At the the study of doping limits (r2SCAN+rVV10, against HSE06's band edges) level, Sr3GeO (Pnma, no. 62) shows a Fermi-level limit for hole doping, measured upward from the top of the valence band of -0.80 eV.